According to DFT-PBE, Ba1 O6 Pb1 Ti2 in I4mm (-1% biaxial strain in the (110) plane) has a perpendicular strain ε⊥ along the (110) normal of 0.822 %.
At the AM05 level, Al4 As1 Sb3 in P-43m (remark: doubtful: it includes the strain energy of another functional's geometry) shows a formation enthalpy of -0.15 eV per atom.